Simulation summary

PBEsol on HSE06 geometries predicts that the S–vacancy complex (S<sub>P</sub>–v<sub>Ga</sub>) in zinc blende gallium phosphide in F-43m (charge q = 0, electron spin 1, symmetry ≈ C_3v) has a net spin on all the Ga atoms of 0.23 electrons, a net spin on all the P atoms of 1.76 electrons and a net spin on all the S atoms of 0.01 electrons.